Zn8S6SeTe (R3m) by r2SCAN → conduction-band effective mass 0.17 m_e
AlCoMnTa (F-43m), at a pressure of 1.5 GPa by HSE06 → calculated Eg^dir 1.559 eV
MgSe4Zn3 (Pm) by PBEsol+D3(BJ) → conduction-band effective mass 0.12 m_e
Si3Sn (R-3m), ε_biax = -1.5% in the (0001) plane by r2SCAN → frequency of the lowest Γ-point optical mode (negative values denote imaginary frequencies) 52.12 1/cm